Simulation summary

We ran r2SCAN+rVV10 on romarchite (tin monoxide) and found that its energy of formation is -1.4 eV per atom. In the lab, SnO (P4/nmm) shows a formation enthalpy of -285.8 kJ/mol, or -1.481 eV/atom (romarchite).
We ran HSE06, as a correction to r2SCAN+rVV10 on a (001)-oriented Ba2SbH surface [P4/nmm] (against: InP) and found that its ionisation energy by HSE06 is 2.69 eV and its electron affinity by HSE06 is 1.50 eV.